First-principles data

SrPd6Al4 (P-6m2, #187)
functional: r2SCAN
resistivity times mean free path along worst axis: 20.5 ×10⁻¹⁶ Ω m²

Sr2LaInN (P4/mmm, #123)
functional: r2SCAN+rVV10
resistivity times mean free path along worst axis: 49.7 ×10⁻¹⁶ Ω m²

FeCoSi2 (P2_1, #4)
functional: r2SCAN
resistivity times mean free path along worst axis: 140 ×10⁻¹⁶ Ω m²
spin polarisation of current: 56 %

BaPdCuSi2 (I-4m2, #119)
functional: r2SCAN
resistivity times mean free path along worst axis: 13.6 ×10⁻¹⁶ Ω m²

Ca2CuIn6Sn2 (P4/mmm, #123)
functional: r2SCAN
resistivity times mean free path along worst axis: 13.3 ×10⁻¹⁶ Ω m²

Zr6VAs2 (P-62m, #189)
functional: r2SCAN
resistivity times mean free path along worst axis: 30.9 ×10⁻¹⁶ Ω m²

ErNi10Si2 (P4/nmm)
functional: r2SCAN
resistivity times mean free path along worst axis: 16.9 ×10⁻¹⁶ Ω m²
spin polarisation of current: 27 %

Co3Ir (Pmmn, #59)
functional: r2SCAN
resistivity times mean free path along worst axis: 10.7 ×10⁻¹⁶ Ω m²
spin polarisation of current: 29 %

Mg2MnPd6 (P4_2/mnm, #136)
functional: r2SCAN
resistivity times mean free path along worst axis: 18.5 ×10⁻¹⁶ Ω m²
spin polarisation of current: 2 %

YZnAl4 (Cmcm)
functional: r2SCAN
resistivity times mean free path along worst axis: 20.1 ×10⁻¹⁶ Ω m²

Fe3C-type Pd3Si
functional: r2SCAN
resistivity times mean free path along worst axis: 35.4 ×10⁻¹⁶ Ω m²

MoCoNi3 (Cm)
functional: r2SCAN
resistivity times mean free path along worst axis: 16.4 ×10⁻¹⁶ Ω m²
spin polarisation of current: 0.0 %

SrMgAl (Imm2, #44)
functional: r2SCAN
resistivity times mean free path along worst axis: 35.7 ×10⁻¹⁶ Ω m²
spin polarisation of current: 15 %

Na2In (C222_1, #20)
functional: r2SCAN
resistivity times mean free path along worst axis: 383 ×10⁻¹⁶ Ω m²

TiNbAl6 (P4/mmm, #123)
functional: r2SCAN
resistivity times mean free path along worst axis: 33.4 ×10⁻¹⁶ Ω m²

SrZn2AlGe (Imm2, #44)
functional: r2SCAN
resistivity times mean free path along worst axis: 55.4 ×10⁻¹⁶ Ω m²